Simulation summary

r2SCAN predicts that In$_2$Ga$_2$TeS$_3$ in Fmm2, #42 (remark: doubtful: the cell and its end members may not have kept one structure) has an energy of mixing from InGaTe2 and InGaS2 in the I4/mcm structure of 24.20 meV/atom.